Formula & Space group & Case & Functional & Remark & Result \\
\hline
Zn4P6N12S & I-43m & holes & HSE06 + SOC & - & highest power factor over relaxation time (300 K) 22 ×10¹⁰ W/(m K² s); highest power factor over relaxation time (600 K) 32 ×10¹⁰ W/(m K² s); highest power factor over relaxation time (900 K) 35 ×10¹⁰ W/(m K² s) \\
tetragonal ordered Mg0.5Hg0.5S & P-4m2 & mobile electrons & HSE06 + SOC & - & highest power factor over relaxation time (300 K) 1.8 ×10¹⁰ W/(m K² s); highest power factor over relaxation time (600 K) 4.9 ×10¹⁰ W/(m K² s); highest power factor over relaxation time (900 K) 8.8 ×10¹⁰ W/(m K² s) \\
Cu2GeS3 & Imm2 & electrons & HSE06 + SOC & - & highest power factor over relaxation time (with a coefficient of at least 100 microvolt per K, 300 K) 8.5 ×10¹⁰ W/(m K² s) \\
monoclinic Ti2CaO5 & C2 & mobile electrons & r²SCAN + SOC & - & highest power factor over relaxation time (300 K) 5.5 ×10¹⁰ W/(m K² s); highest power factor over relaxation time (600 K) 14 ×10¹⁰ W/(m K² s); highest power factor over relaxation time (900 K) 22 ×10¹⁰ W/(m K² s) \\
LaInTeO6 & P-31c & holes & HSE06 + SOC & The holes are so heavy that they may hop rather than move in bands, which the calculation assumes & highest power factor over relaxation time (300 K) 17 ×10¹⁰ W/(m K² s); highest power factor over relaxation time (600 K) 19 ×10¹⁰ W/(m K² s); highest power factor over relaxation time (900 K) 19 ×10¹⁰ W/(m K² s) \\
monoclinic PtGeO4 & C2/m & mobile electrons & HSE06 + SOC & - & highest power factor over relaxation time (with a coefficient of at least 100 microvolt per K, 300 K) 5.0 ×10¹⁰ W/(m K² s); highest power factor over relaxation time (with a coefficient of at least 100 microvolt per K, 600 K) 20 ×10¹⁰ W/(m K² s) \\
tetragonal SnZn2GeAs4 & I-4 & mobile electrons & r²SCAN + SOC & The undoped crystal's own electrons and holes change the coefficient by 10 μV/K or more up to 10¹⁸ per cm³ at 900 K, and the second set's often at heavier doping and lower temperature too. Those values hang on the gap, and on giving electrons and holes the same relaxation time. r2SCAN usually makes a gap too narrow. HSE06 gives these bands a gap of 0.82 eV & highest power factor over relaxation time (with a coefficient of at least 100 microvolt per K, 300 K) 0.66 ×10¹⁰ W/(m K² s) \\
In7GaP8 & F-43m & electrons & HSE06 + SOC & - & highest power factor over relaxation time (with a coefficient of at least 100 microvolt per K, 900 K) 6.0 ×10¹⁰ W/(m K² s) \\
UO3 & Pm-3m & holes & r²SCAN + SOC & The undoped crystal's own electrons and holes change the coefficient by 10 μV/K or more up to 10¹⁸ per cm³ at 900 K, and the second set's often at heavier doping and lower temperature too. Those values hang on the gap, and on giving electrons and holes the same relaxation time. r2SCAN usually makes a gap too narrow. HSE06 gives these bands a gap of 2.39 eV & highest power factor over relaxation time (300 K) 7.4 ×10¹⁰ W/(m K² s); highest power factor over relaxation time (600 K) 20 ×10¹⁰ W/(m K² s); highest power factor over relaxation time (900 K) 36 ×10¹⁰ W/(m K² s) \\
tetragonal VAgF6 & P42/mcm & p-type carriers & r²SCAN + SOC & The undoped crystal's own electrons and holes change the coefficient by 10 μV/K or more up to 10¹⁹ per cm³ at 900 K, and the second set's often at heavier doping and lower temperature too. Those values hang on the gap, and on giving electrons and holes the same relaxation time. r2SCAN usually makes a gap too narrow. HSE06 gives these bands a gap of 2.40 eV; The holes are so heavy that they may hop rather than move in bands, which the calculation assumes & highest power factor over relaxation time (300 K) 12 ×10¹⁰ W/(m K² s); highest power factor over relaxation time (600 K) 11 ×10¹⁰ W/(m K² s); highest power factor over relaxation time (900 K) 9.7 ×10¹⁰ W/(m K² s) \\
rhombohedral Ga2CaAs2O7 & R32 & p-type carriers & r²SCAN + SOC & - & highest power factor over relaxation time (300 K) 22 ×10¹⁰ W/(m K² s); highest power factor over relaxation time (600 K) 25 ×10¹⁰ W/(m K² s); highest power factor over relaxation time (900 K) 25 ×10¹⁰ W/(m K² s) \\
rhombohedral ordered Sr0.5Ca0.5S & R-3m & p-type carriers & HSE06 + SOC & - & highest power factor over relaxation time (with a coefficient of at least 100 microvolt per K, 300 K) 8.4 ×10¹⁰ W/(m K² s) \\